TiHfO₄ (I4₁md) was studied in LAK (remark: doubtful: it includes the strain energy of another functional's geometry), where its energy of mixing from TiO2 and HfO2 in the P42/mnm structure equals 19.37 meV/atom.
beta-Ge3N4 (P63/m) was studied in PBE0@PBE, where its theoretical smallest direct gap equals 4.375 eV.
ReTaS₄ (Pm) was studied in PBE+D3(BJ), where its bulk modulus equals 63 GPa.
An antimony substitutional on sulfur (Sb_S) (site 1 of 2) in Sn₃S₂Se₄ (Cm) (sublattice concentration 1/6) was studied in rev-vdW-DF2, where its theoretical gap between filled and empty levels equals 0.000 eV.
Within r2SCAN, AlCoAg (I4mm) is found to have a density of states within about 0.2 eV of the Fermi level of 0.435 states/eV per atom and a mean Fermi velocity of 4.753 10⁵ m/s.
Within PBE, a (10-10)-oriented surface of InScN₂ (R-3m) (t_film = 3.8 Å) is found to have a theoretical smallest direct gap of 0.546 eV.
An antimony substitutional on germanium (Sb_Ge) (site 2 of 2) in Pt₂Ge (P31m) (sublattice concentration 1/9) was studied in WC (remark: doubtful: it includes the strain energy of another functional's geometry), where its substitution energy equals 1.07 eV.
GaAlN₂ (Pmn2₁) was studied in PET-OMat-S (machine-learned potential), where its highest zone-centre vibration of the computed cell equals 702.9 cm⁻¹.
An isolated sheet of γ-InSe (3L) was studied in PBE+D3(BJ), where its mean distance to the nearest neighbour equals 2.660 Å, its height between the outermost atoms equals 21.98 Å and its mean spacing of the layers equals 8.302 Å.
An isolated sheet of AlInSeTe was studied in PBE, where its theoretical band gap equals 0.57 eV.
Ni₂Fe₃ (Fmmm) was studied in EAM (force field), where its lowest optical phonon at the zone centre (negative if imaginary) equals -26.45 cm⁻¹.
Within MACE-MPA-0 (machine-learned potential), a (11-20)-oriented surface of Al₅P₃As₂ (R3m) (t_film = 7.9 Å) is found to have a surface energy of 0.73 J/m2.
The (100) surface of Ni2GeSi (Pmn21) (5.0 Å film) was studied in PBEsol, where its density of states within about 0.2 eV of the Fermi level equals 0.494 states/eV per atom.
An isolated sheet of orthorhombic SnSe (Pnma) (1 ML) was studied in rev-vdW-DF2, where its mean distance to the nearest neighbour equals 2.725 Å, its height between the outermost atoms equals 2.803 Å, its lattice constant a equals 4.264 Å and its lattice constant b equals 4.366 Å.
Within PBE, Zr₃GeO₈ (I-42m) is found to have a theoretical widest gap near the Fermi level of 4.116 eV and a theoretical gap between filled and empty levels of 4.116 eV.
A neutral Mn interstitial in Mn2V2O7 (C2/m) (33-atom cell, from the pure elements) was studied in PBEsol, where its defect formation energy equals 1.70 eV.
Nb₂As₃P (C2/m) was studied in PBE, where its volume equals 17.8 Å³/atom.
The (010) surface of Ag2PdSn (P21/m) (9.4 Å film) was studied in PBEsol (remark: doubtful), where its density of states within about 0.2 eV of the Fermi level equals 0.423 states/eV per atom.
AlGa₂In₂P₂As₃ (Cm) was studied in PBEsol, where its energy of formation equals -0.30 eV/atom.
Al₂PAs (P-4m2) was studied in PBEsol, where its mean electron mass equals 0.29 m_e.
Within PBE, a (11-20)-oriented surface of IrRu (R-3m) (t_film = 6.7 Å) is found to have a density of states within about 0.2 eV of the Fermi level of 1.282 states/eV per atom.
FeCrB₈ (P2/m) was studied in PBE (remark: doubtful), where its density of states within about 0.2 eV of the Fermi level equals 0.188 states/eV per atom.
A (001)-oriented surface of Hf₃C₂N (Immm) (t_film = 19.4 Å) was studied in PBEsol, where its mean distance to the nearest neighbour equals 2.244 Å, its distance between the film's outermost nuclei equals 17.74 Å and its shortest distance between two atoms equals 2.153 Å.
Within HSE06@PBE, an isolated sheet of Sb₂SeTe₂ (R3m) (1 ML) (remark: doubtful) is found to have an electron affinity of 3.81 eV.
Within MACE-MPA-0 (machine-learned potential), a neutral gallium vacancy defect (Vac_Ga) (site 1 of 3) in AlGa₃O₆ (Cm) (supercell size: 30 atoms, reference: pure elements) is found to have a defect formation energy of 9.51 eV.
A (11-20)-oriented surface of CuPt-ordered In₂PAs (t_film = 6.3 Å) was studied in PBE, where its ionization energy equals 5.09 eV.
A (11-20)-oriented surface of ZnSiN₂ (R3m) (t_film = 7.6 Å) was studied in PBE, where its ionization energy equals 5.48 eV.
An isolated sheet of MoWS₂Te₂ (Cm) (2L) was studied in rVV10, where its ionization energy equals 5.05 eV.
A (110)-oriented surface of rock-salt PbTe (Fm-3m) (t_film = 11.4 Å) was studied in SevenNet-0 (machine-learned potential), where its surface energy equals 0.26 J/m2.
Neutral interstitial oxygen (Oᵢ) in NbTaLiNaO₆ (R3) (supercell size: 40 atoms, reference: pure elements) was studied in PBE, where its defect formation energy equals 1.44 eV.
Within SevenNet-0 (machine-learned potential), pyrite-type SnO₂ is found to have an energy of formation of -1.58 eV/atom. Experiment gives SnO2 (tetragonal, P42/mnm) a formation enthalpy of -580.7 kJ/mol, or -2.006 eV/atom (298 K).
A (100) film of VO2 (about 9 Å thick, with S for the outermost O) was studied in LDA, where its net moment equals 0.30 μB/atom.